Calculations on the intermetallic WPt2 (010) surface (No. 63) with DFT-r2SCAN yield a surface energy of 2.31 J/m2.

With DFT-r2SCAN, we obtain for a (001) slab of Ta3AlC (tantalum aluminum carbide) (No. 63) a surface energy of 2.56 J/m2.

Calculations on the (134) surface of Ba3Sr6Mg6Cu6As4P8 (C2/m) with DFT-r2SCAN yield a surface energy of 0.75 J/m2.

With DFT-r2SCAN, we obtain for the Ta36AuSi17C18 (0001) surface (No. 187) a surface energy of 2.15 J/m2.

Calculations on a (11-22) slab of Sc2Ga4O9 (scandium gallium oxide) (No. 193) with DFT-r2SCAN yield a surface energy of 1.28 J/m2.

Calculations on the Cs6Cu12ScTi2Mo2ReTe8Se12S4 (001) surface (No. 5) with DFT-r2SCAN (remark: may be polar) yield a surface energy of 0.34 J/m2.

Calculations on the BaAgCuSiSe4 (001) surface (No. 82) with DFT-r2SCAN yield a surface energy of 0.31 J/m2.

Calculations on a (100) slab of (C16H17ONSe)(C16H17O2N) (No. 1) with r²SCAN+D4 yield a surface energy of 0.14 J/m2.

Calculations on a (1-11) slab of Ta35WN18 (tantalum tungsten nitride) (No. 1) with DFT-r2SCAN yield a surface energy of 2.80 J/m2.

Calculations on the (103) surface of PdIr2O6 (P42/mnm) with DFT-r2SCAN yield a surface energy of 1.57 J/m2.

With r²SCAN+rVV10, we obtain for the Sc5Te4Se4 (001) surface (No. 12) a surface energy of 0.50 J/m2.

With DFT-r2SCAN, we obtain for the intermetallic Ta3W5Mo4 (010) surface (No. 12) a surface energy of 3.23 J/m2.

Calculations on the Mg5Sn3Si2P10 (101) surface (No. 82) with r²SCAN+rVV10 (remark: may be polar) yield a surface energy of 1.05 J/m2.

Calculations on the CaY2Rh2GeSi2 (010) surface (No. 63) with DFT-r2SCAN yield a surface energy of 1.00 J/m2.

With DFT-r2SCAN, we obtain for the intermetallic Y2CuAl3 (0001) surface (No. 194) a surface energy of 1.47 J/m2.

Calculations on a (210) slab of Zn3BeO4 (zinc beryllium oxide) (No. 31) with DFT-r2SCAN yield a surface energy of 1.15 J/m2.

Calculations on a (331) slab of ZnTe (zinc telluride) with DFT-r2SCAN (remark: may be polar) yield a surface energy of 0.47 J/m2. When ZnTe (F-43m) is measured, the surface energy is 0.56 J/m² ((110) face, fracture energy, fracture experiments).

With DFT-r2SCAN, we obtain for a (01-12) slab of NaV3N4 (sodium vanadium nitride) (No. 164) a surface energy of 0.89 J/m2.

With DFT-r2SCAN, we obtain for the Ba3CaSn2RuO10 (001) surface (No. 2) a surface energy of 0.58 J/m2.

Calculations on a (110) slab of CuNbO3 (copper niobium oxide) (No. 12) with DFT-r2SCAN yield a surface energy of 0.59 J/m2.

Calculations on a (012) slab of (C3AsN3F8)3(C3AsN3IF7) (No. 1) with r²SCAN+rVV10 yield a surface energy of 0.10 J/m2.

With DFT-r2SCAN, we obtain for a (321) slab of YGa8Al7As16 (yttrium gallium aluminum arsenide) (No. 121) (remark: perhaps lowered by a distortion) a surface energy of 0.95 J/m2.

With DFT-r2SCAN, we obtain for a (112) slab of Mo5PtGe2 (molybdenum platinum germanide) (No. 140) a surface energy of 2.21 J/m2.

With DFT-r2SCAN, we obtain for the PaV2Si2C (102) surface (No. 123) a surface energy of 2.23 J/m2.

Calculations on the (023) surface of Ta3AlN (Cmcm) with DFT-r2SCAN yield a surface energy of 2.46 J/m2.

With r²SCAN+rVV10, we obtain for a (001) slab of MgCd2BeS4 (magnesium cadmium beryllium sulfide) (No. 7) a surface energy of 0.63 J/m2.

Calculations on the Ba31CaTi7SiN32 (110) surface (No. 1) with DFT-r2SCAN yield a surface energy of 0.56 J/m2.

With DFT-r2SCAN, we obtain for the LiSn4Se4S4 (211) surface (No. 216) a surface energy of 0.27 J/m2.

With DFT-r2SCAN, we obtain for the intermetallic HfTiMo (0001) surface (No. 156) a surface energy of 2.07 J/m2.

With DFT-r2SCAN, we obtain for the La10O10TeSe4 (01-15) surface (No. 164) a surface energy of 0.53 J/m2.

With r²SCAN+rVV10, we obtain for the intermetallic In2Bi (10-11) surface (No. 194) (remark: perhaps lowered by a distortion) a surface energy of 0.49 J/m2.

With DFT-r2SCAN, we obtain for the (10-12) surface of BeWO4 (P6422) a surface energy of 0.53 J/m2.